Simulation summary

GeLa2Y (P4/mmm) by PBEsol → bulk modulus 53 GPa